[r2SCAN] ZrTiCrMn2Ni in Cm: cell volume per atom = 14.9 Å3/atom